With DFT (r2SCAN), we obtain for Ta5AlB2 [I4/mcm, No. 140] an ε_2^inter(0.5 eV) of 59, an ε_2^inter(0.75 eV) of 40, an ε_2^inter(1 eV) of 30, an ε_2^inter(1.25 eV) of 26, an ε_2^inter(1.5 eV) of 23 and an ε_2^inter(2 eV) of 20.